compound	space group	case	theory	remark	result
amorphous indium gallium oxide with an atomic In:Ga ratio of 1:1	-	In atom (with a share of the trapped electrons; neighbours O at 2.12, 2.20, 2.25, 2.40 and 2.59 Å; nearest metal In at 2.70 Å; 2.92 Å from the defect) at interstitial H (charge -1; as a hydroxyl; nearest metals Ga at 2.3 Å, Ga at 2.6 Å, In at 2.6 Å, In at 2.9 Å and Ga at 3.1 Å)	r2SCAN ΔSCF	not checked against measurements; a learned potential made the glass; metals trap two of the electrons, and in HSE06 such forms are almost never as stable as charge +1; includes a lasting rearrangement of the glass; without the cell's charged background, about 0.2 eV higher per unit of positive charge	ΔBE(In 3d) relative to the In mean in the defect-free film -0.04 eV
N at the Σ7 (321)[-111] symmetric tilt grain boundary in fcc Cu	-	most stable site, one solute atom per 0.96 nm²	DFT-r2SCAN	-	d_min(N-Cu) at the N solute 1.91 Å; Bader charge of the nitrogen solute -1.24 e; volume of the Voronoi polyhedron around the N solute 7.6 Å3
Ti in place of Si at the WSi2(110) (tetragonal) / TiN(111) (N-terminated) coincidence interface	-	1 solute per 0.71 nm², 4:9 surface unit cell match, twist angle 0.2°, TiN strain 1.2% and 0.4%	RPBE	the same calculation in r2SCAN missed its lab check; an idealized interface, with no sites tried inside the TiN; the fracture surfaces are metastable	ΔW_sep per solute atom (Rice-Wang), solute on the WSi2 fracture surface, negative for embrittlement 0.08 eV
monoclinic HfO2	-	Ca-for-Hf substitution next to a Nb-for-Hf substitution, lowest formation energy configuration for each q	DFT-r2SCAN	the supercell may bias an open shell's anisotropy; not checked against measurements	slope of defect formation energy vs. (001) biaxial tensile strain, charge state -2, Fermi level at VBM -185 meV/%; linear coefficient of E_f(ε) for uniaxial stress in the [100] direction, ε > 0 in tension, charge state -2, εF at the VBM -127 meV/%
GaF3(01-12), fivefold site	-	ligand transfer F* + Ga(CH3)3 → CH3* + GaF(CH3)2, which hands CH3 to a top Ga atom (originally bonded to 5 F), lateral cell area of 2.01 nm²	RPBE//r2SCAN+rVV10	not checked against measurements	energy of the deepest minimum found relative to the separated reactants -1.24 eV; reaction energy from the strongest-bound state located to the separated products 1.47 eV
amorphous 2:2:1 indium-gallium-zinc oxide	-	O atom (neighbours In at 2.04 Å (which has 5 O), In at 2.09 Å (5 O), Zn at 2.31 Å (6 O), In at 2.37 Å (6 O)), defect-free, melt-quenched sample 6, broadened by 1 eV, energy scale aligned to the experimental peak of ZnO	r2SCAN with half a core hole	such values missed their lab check; a learned potential made the glass	oxygen K-edge XAS onset (0.25 Mb cross-section threshold) 530.95 eV; centre of gravity of the oxygen K-edge X-ray absorption spectrum over 528–548 eV 538.40 eV; photon energy of the 1st of 3 absorption maxima at the oxygen K edge 533.4 eV; O K-edge absorption peak energy (2nd of 3 peaks) 537.9 eV; hν at O K-edge XAS peak 3 of 3 542.9 eV
CoSi	P213	randomly placed interstitial C atoms, 6.2 per 100 lattice sites, begun with parallel moments	DFT-PBEsol	the interstitials may not be on their most stable site; a cell changed shape, which a film might not allow; not fully relaxed	mass density 6.61 g/cm³; volume change relative to the perfect crystal with the same number of lattice sites (uncertainty at least 0.5 percentage points) 5.4 %
clean InAs(110)	-	reaction AsH2C(CH3)3(g) → AsHC(CH3)3* + H* (dissociative adsorption; AsHC(CH3)3 goes to the In atom and H to the As atom) at two bonded surface atoms (bare In and bare As), 1.57 nm² cell	r2SCAN+rVV10	-	Bader charge on the reacting In atom in the transition state 0.77 e; Bader charge on the reacting H atom in the transition state -0.02 e
bare Au(111) surface	-	ordered monolayer of the alcohol C18H38O (R-OH → RO* + ½ H2, R = octadecyl), coverage 3.92 molecules nm⁻², 2 per surface cell	r2SCAN+rVV10 on rev-vdW-DF2 geometries	this kind of calculation missed its lab check; such changes were mostly too negative; without the herringbone reconstruction	ΔΦ -0.69 eV
initially bare Si0.5Ge0.5(100), with buckled dimers (p(2×2)), after adsorbing 4.9 Cl per nm²	-	reaction Cl(g) → Cl(surface), 1.23 nm² cell	RPBE//r2SCAN+rVV10	r2SCAN+rVV10 missed its lab check on metals; one random arrangement of the alloy	cumulative average reaction energy up to this coverage, starting from zero -3.35 eV
amorphous indium zinc oxide with an atomic In:Zn ratio of 2:1	-	O atom (neighbours In at 2.07 Å (which has 5 O), In at 2.14 Å (6 O), In at 2.20 Å (6 O)), defect-free, melt-quenched sample 5, broadened by 1 eV, energy scale aligned to the experimental peak of ZnO	LAK with a full core hole on r2SCAN geometries	not checked against measurements; a learned potential made the glass	O K-edge absorption cross section at the 1st of 2 peaks 1.01 Mb; O K-edge XANES peak height (absolute cross section, 2nd of 2 peaks) 0.56 Mb
the gas-phase protolysis AlCl3 + HBr → AlBrCl2 + HCl	-	-	PW6B95-D3(BJ)//ωB97X-D3(BJ)	-	enthalpy change of the reaction at 298 K 1.0 kJ mol⁻¹
HfN	Fm-3m	randomly placed W atoms on Hf sites, 12.0 per 100 lattice sites, or 24% of the Hf sites	DFT-PBEsol	-	typical nearest-neighbor distance d(W–W) 2.88 Å; typical interatomic distance from tungsten to the closest hafnium atom 2.93 Å; typical interatomic distance from tungsten to the closest nitrogen atom 2.17 Å; typical nearest-neighbor distance d(Hf–Hf) 3.09 Å; typical interatomic distance from hafnium to the closest nitrogen atom 2.18 Å; typical nearest-neighbor distance d(N–N) 3.04 Å
amorphous In-Ga-Zn oxide (In:Ga:Zn = 3:1:2)	-	In atom (bonded to 6 O; 3.91 Å from the defect) at two interstitial H from a split H2 (charge 0; as one H on metal and a hydroxyl; the metals nearest to either H are Zn at 1.6 Å, Zn at 1.9 Å, Ga at 2.3 Å, Zn at 2.5 Å and In at 2.7 Å)	HSE06 on r2SCAN geometries	such values missed their lab check, which had only other elements; a learned potential made the glass; includes a lasting rearrangement of the glass	quadrupole coupling constant C_Q of ¹¹⁵In 186 MHz
H interstitial in amorphous In-Ga-Mg-O (In:Ga:Mg = 1:1:1)	-	-	DD-PBE0	a learned potential made the glass; leaves out levels buried in the valence band	SD over sites of the filled KS level of H, q = -1 0.25 eV
an extra Mg atom in hydrogenated amorphous carbon (a-C:H) with 36% H	-	charge 0, mean over cells	DFT-r2SCAN	the glass is a bond-switching model	Q_Bader(Mg) at the saddle point of the migration path 0.63 e; net spin moment at the transition state of migration 0.0 Bohr magnetons; distance between Mg and the closest neighboring atom in the activated state of migration 2.14 Å; network deformation energy of the glass in the activated state of the diffusion hop 0.32 eV